| Compound | Symmetry | Case | Theory | Remark | Result |
|---|---|---|---|---|---|
| Sr<sub>2</sub>In<sub>3</sub> | Fdd2, No. 43 | - | TM | - | N(E) within ~0.4 eV of E<sub>F</sub> 0.562 states/eV per atom |
| ordered Sn<sub>0.5</sub>Ge<sub>0.25</sub>Si<sub>0.25</sub> | P-3m1, No. 164 | Ge<sub>Sn</sub><sup>0</sup> defect (next to 1 Ge and 3 Sn), 32-atom cell | r2SCAN | - | N(E) within ~0.4 eV of E<sub>F</sub> 0.200 states/eV per atom |
| copper molybdate-III | - | H<sub>O</sub> defect (next to 1 Mo), 1 in 16 | PBEsol | not the ground state; doubtful: two programs disagree under PBEsol | N(E) within ~0.4 eV of E<sub>F</sub> 0.253 states/eV per atom; spin polarisation near the Fermi level -43.19 %; total magnetization of the cell 2.931 Bohr magnetons; largest atomic spin magnetic moment 0.508 Bohr magnetons |
| D03 Fe<sub>3</sub>Ge | - | Ag<sub>Ge</sub> defect, 1 in 8 | r2SCAN | - | N(E) within ~0.4 eV of E<sub>F</sub> 0.801 states/eV per atom; spin polarisation near the Fermi level -54.44 %; total magnetization of the cell 59.68 Bohr magnetons; largest atomic spin magnetic moment 2.730 Bohr magnetons |
| SrPd<sub>4</sub>Si | Pmma, No. 51 | Y<sub>Sr</sub> defect, 1 in 4 | r2SCAN+SOC | - | N(E) within ~0.4 eV of E<sub>F</sub> 0.319 states/eV per atom |
| Au3Ag2 | P4/m | neutral Ag vacancy, 30-atom cell | OFR2 | - | N(E) within ~0.4 eV of E<sub>F</sub> 0.265 states/eV per atom |
| Au<sub>6</sub>Si | P4/mmm, No. 123 | Pt<sub>Au</sub> defect (site 2 of 3), 1 in 24 | r2SCAN+SOC | - | N(E) within ~0.4 eV of E<sub>F</sub> 0.337 states/eV per atom |
| AgGa<sub>2</sub>Se<sub>4</sub> | I-4, No. 82 | Zn<sub>Ga</sub> defect (site 2 of 2), 1 in 10 | PBEsol | - | N(E) within ~0.4 eV of E<sub>F</sub> 0.638 states/eV per atom |